DFT results

clean Ru(0001), surface Ru atom (bonded to 9 Ru, and to O of the adsorbate; level with the adsorbate-free surface's top heavy atom; one of 3 alike) beside intact adsorbed Si(OEt)4, adsorbate coverage of 0.99 per nm² / r²SCAN ΔSCF on r²SCAN+rVV10 geometries (remark: its lab check passed, but had no case like this) / Ru 3d5/2 binding energy (referenced to the Fermi level, calibrated to one measured line): 279.76 eV / ΔBE(Ru 3d5/2) vs. the substrate peak: -0.24 eV / Ru 3d5/2 CLS in the initial-state approximation, relative to the substrate peak: -0.18 eV / final-state (screening) contribution to the Ru 3d5/2 binding energy shift from the substrate line: -0.06 eV